Simulation summary

orthorhombic CaPdIn3 [Pnma]
functional: DFT-r2SCAN
Pd 4d electron count per atom (filled states): 9.4
normalized first moment of the occupied Pd 4d projected density of states about EF: -3.42 eV
In 5s electron count per atom (filled states): 1.2
normalized first moment of the occupied In 5s projected density of states about EF: -5.57 eV
In 5p electron count per atom (filled states): 2.2
normalized first moment of the occupied In 5p projected density of states about EF: -2.84 eV

rhombohedral MgTi3Ni4 [R-3m]
functional: DFT-r2SCAN
Ti 3d electron count per atom (filled states): 3.0
normalized first moment of the occupied Ti 3d projected density of states about EF: -2.40 eV
Ni 3d electron count per atom (filled states): 8.8
normalized first moment of the occupied Ni 3d projected density of states about EF: -2.47 eV

tetragonal LaPd2SnSb [P4/nmm]
functional: DFT-r2SCAN
Sb 5p electron count per atom (filled states): 3.3
normalized first moment of the occupied Sb 5p projected density of states about EF: -3.64 eV

tetragonal Pd6SnBi2 [I4mm]
functional: DFT-r2SCAN
Bi 6s electron count per atom (filled states): 1.8
normalized first moment of the occupied Bi 6s projected density of states about EF: -11.10 eV
Bi 6p electron count per atom (filled states): 3.1
normalized first moment of the occupied Bi 6p projected density of states about EF: -3.20 eV

NiRu3Sb12 [R-3]
functional: r2SCAN+rVV10
Sb 5p electron count per atom (filled states): 3.2
normalized first moment of the occupied Sb 5p projected density of states about EF: -2.75 eV

monoclinic Pd8SnAs2 [C2/m]
functional: DFT-r2SCAN
Pd 4d electron count per atom (filled states): 9.3
normalized first moment of the occupied Pd 4d projected density of states about EF: -2.99 eV
Sn 5s electron count per atom (filled states): 1.3
normalized first moment of the occupied Sn 5s projected density of states about EF: -8.23 eV
Sn 5p electron count per atom (filled states): 2.6
normalized first moment of the occupied Sn 5p projected density of states about EF: -3.82 eV

orthorhombic RbNaAg2Cl4 [I222]
functional: r2SCAN+rVV10
Rb 4p electron count per atom (filled states): 6.0
DOS-weighted average of E − E_VBM over occupied Rb 4p states: -10.08 eV
Ag 4d electron count per atom (filled states): 9.8
DOS-weighted average of E − E_VBM over occupied Ag 4d states: -2.95 eV
Cl 3p electron count per atom (filled states): 5.7
DOS-weighted average of E − E_VBM over occupied Cl 3p states: -3.04 eV

tetragonal Sc8SnS4 [I4/m]
functional: DFT-r2SCAN
S 3p electron count per atom (filled states): 4.7
normalized first moment of the occupied S 3p projected density of states about EF: -5.43 eV

monoclinic Sc8C2O [C2/m]
functional: DFT-r2SCAN
Sc 3d electron count per atom (filled states): 1.8
normalized first moment of the occupied Sc 3d projected density of states about EF: -1.59 eV
C 2p electron count per atom (filled states): 3.5
normalized first moment of the occupied C 2p projected density of states about EF: -2.75 eV
O 2p electron count per atom (filled states): 5.0
normalized first moment of the occupied O 2p projected density of states about EF: -5.95 eV

CrW3S8 [P-6m2]
functional: r2SCAN+rVV10
Cr 3d electron count per atom (filled states): 5.0
normalized first moment of the occupied Cr 3d projected density of states about EF: -2.90 eV
W 5d electron count per atom (filled states): 4.9
S 3p electron count per atom (filled states): 4.3
normalized first moment of the occupied S 3p projected density of states about EF: -3.96 eV

Rb2AgCaCl5 [Cmc21]
functional: r2SCAN+rVV10
Rb 4p electron count per atom (filled states): 6.0
DOS-weighted average of E − E_VBM over occupied Rb 4p states: -9.45 eV
Ag 4d electron count per atom (filled states): 9.9
DOS-weighted average of E − E_VBM over occupied Ag 4d states: -1.74 eV
Cl 3p electron count per atom (filled states): 5.7
DOS-weighted average of E − E_VBM over occupied Cl 3p states: -2.37 eV

monoclinic Hf2ZrNi4As4 [Pm]
functional: DFT-r2SCAN
As 4s electron count per atom (filled states): 1.5
normalized first moment of the occupied As 4s projected density of states about EF: -12.34 eV
As 4p electron count per atom (filled states): 3.8
normalized first moment of the occupied As 4p projected density of states about EF: -4.53 eV

HoCoIn5 [P4/mmm]
functional: DFT-r2SCAN
In 5p electron count per atom (filled states): 2.0
normalized first moment of the occupied In 5p projected density of states about EF: -3.47 eV

rhombohedral ScCu4ZnGa2 [R-3m]
functional: DFT-r2SCAN
Sc 3d electron count per atom (filled states): 2.0
normalized first moment of the occupied Sc 3d projected density of states about EF: -2.04 eV
Cu 3d electron count per atom (filled states): 9.7
normalized first moment of the occupied Cu 3d projected density of states about EF: -3.48 eV
Zn 3d electron count per atom (filled states): 10
normalized first moment of the occupied Zn 3d projected density of states about EF: -7.81 eV

tetragonal LaYCuAg [P4mm]
functional: DFT-r2SCAN
Cu 3d electron count per atom (filled states): 9.7
normalized first moment of the occupied Cu 3d projected density of states about EF: -3.07 eV
Ag 4d electron count per atom (filled states): 9.7
normalized first moment of the occupied Ag 4d projected density of states about EF: -5.18 eV

mullite-type NdMn2O5
functional: r2SCAN+U
Nd 5d electron count per atom (filled states): 1.2
DOS-weighted average of E − E_VBM over occupied Nd 5d states: -3.30 eV
Mn 3d electron count per atom (filled states): 4.8
DOS-weighted average of E − E_VBM over occupied Mn 3d states: -3.63 eV
O 2p electron count per atom (filled states): 5.0
DOS-weighted average of E − E_VBM over occupied O 2p states: -2.86 eV

hexagonal NdPdTl [P-62m]
functional: DFT-r2SCAN
Nd 5d electron count per atom (filled states): 2.1
normalized first moment of the occupied Nd 5d projected density of states about EF: -2.18 eV
Pd 4d electron count per atom (filled states): 9.3
normalized first moment of the occupied Pd 4d projected density of states about EF: -3.11 eV
Tl 6s electron count per atom (filled states): 1.3
normalized first moment of the occupied Tl 6s projected density of states about EF: -6.87 eV

palmierite (lead potassium sulfate)
functional: DFT-r2SCAN
S 3p electron count per atom (filled states): 1.2
DOS-weighted average of E − E_VBM over occupied S 3p states: -5.99 eV
O 2p electron count per atom (filled states): 4.9
DOS-weighted average of E − E_VBM over occupied O 2p states: -2.75 eV

Sr4RhCu3 [Pmm2]
functional: DFT-r2SCAN
Rh 4d electron count per atom (filled states): 9.0
normalized first moment of the occupied Rh 4d projected density of states about EF: -1.62 eV
Cu 3d electron count per atom (filled states): 9.9
normalized first moment of the occupied Cu 3d projected density of states about EF: -2.92 eV

tetragonal Sr2AgIn4Ga3 [P-4m2]
functional: DFT-r2SCAN
Ga 4s electron count per atom (filled states): 1.2
normalized first moment of the occupied Ga 4s projected density of states about EF: -6.50 eV
Ga 4p electron count per atom (filled states): 2.4
normalized first moment of the occupied Ga 4p projected density of states about EF: -2.93 eV

tetragonal La2Rh5InSi2 [P4/mbm]
functional: DFT-r2SCAN
La 5d electron count per atom (filled states): 2.2
normalized first moment of the occupied La 5d projected density of states about EF: -3.37 eV
La 4f electron count per atom (filled states): 0.2
normalized first moment of the occupied La 4f projected density of states about EF: -2.61 eV
Rh 4d electron count per atom (filled states): 8.4
normalized first moment of the occupied Rh 4d projected density of states about EF: -2.92 eV

tetragonal Ti4BBi2 [I4/m]
functional: DFT-r2SCAN
Ti 3d electron count per atom (filled states): 2.9
normalized first moment of the occupied Ti 3d projected density of states about EF: -1.54 eV
B 2p electron count per atom (filled states): 2.7
normalized first moment of the occupied B 2p projected density of states about EF: -3.20 eV
Bi 6s electron count per atom (filled states): 1.7
normalized first moment of the occupied Bi 6s projected density of states about EF: -11.35 eV

tetragonal LaRh2IrB [P4/mmm]
functional: DFT-r2SCAN
La 5d electron count per atom (filled states): 2.1
normalized first moment of the occupied La 5d projected density of states about EF: -2.86 eV
La 4f electron count per atom (filled states): 0.3
normalized first moment of the occupied La 4f projected density of states about EF: -2.03 eV
Rh 4d electron count per atom (filled states): 8.2
normalized first moment of the occupied Rh 4d projected density of states about EF: -2.41 eV

trigonal SrZrPd2Sb2 [P-3m1]
functional: DFT-r2SCAN
Sb 5p electron count per atom (filled states): 4.0
normalized first moment of the occupied Sb 5p projected density of states about EF: -3.28 eV

tetragonal CaLa2Cu2O7 [I4/mmm]
functional: DFT-r2SCAN
O 2p electron count per atom (filled states): 5.0
DOS-weighted average of E − E_VBM over occupied O 2p states: -2.76 eV

monoclinic K3Cd2OsO6 [C2/m]
functional: DFT-r2SCAN
K 3p electron count per atom (filled states): 5.9
DOS-weighted average of E − E_VBM over occupied K 3p states: -13.65 eV
Cd 4d electron count per atom (filled states): 9.9
DOS-weighted average of E − E_VBM over occupied Cd 4d states: -7.60 eV
Os 5d electron count per atom (filled states): 5.2
DOS-weighted average of E − E_VBM over occupied Os 5d states: -4.07 eV

triclinic NiGa(BO3)2 [P-1]
functional: r2SCAN+U
B 2p electron count per atom (filled states): 1.0
DOS-weighted average of E − E_VBM over occupied B 2p states: -4.94 eV
O 2p electron count per atom (filled states): 4.9
DOS-weighted average of E − E_VBM over occupied O 2p states: -3.38 eV

orthorhombic NbSnSb [Fddd]
functional: DFT-r2SCAN
Sb 5s electron count per atom (filled states): 1.6
normalized first moment of the occupied Sb 5s projected density of states about EF: -9.88 eV
Sb 5p electron count per atom (filled states): 3.2
normalized first moment of the occupied Sb 5p projected density of states about EF: -3.58 eV

triclinic C12H16N2O3 [P-1]
functional: r2SCAN+rVV10
N 2p electron count per atom (filled states): 3.6
DOS-weighted average of E − E_VBM over occupied N 2p states: -4.86 eV

orthorhombic KTl2Sb [Cmcm]
functional: r2SCAN+rVV10
K 3p electron count per atom (filled states): 6.0
normalized first moment of the occupied K 3p projected density of states about EF: -15.49 eV
Tl 6s electron count per atom (filled states): 1.7
normalized first moment of the occupied Tl 6s projected density of states about EF: -6.18 eV
Tl 6p electron count per atom (filled states): 1.6
normalized first moment of the occupied Tl 6p projected density of states about EF: -3.26 eV

Y2IrGe2 [P4/mbm]
functional: DFT-r2SCAN
Ge 4p electron count per atom (filled states): 2.9
normalized first moment of the occupied Ge 4p projected density of states about EF: -3.15 eV

LaAg6F12 [R-3]
functional: DFT-r2SCAN
F 2p electron count per atom (filled states): 5.6
DOS-weighted average of E − E_VBM over occupied F 2p states: -3.81 eV